## Mo2Ni3P (P4332)
r2SCAN meta-GGA results
computed band gap: 0.00 eV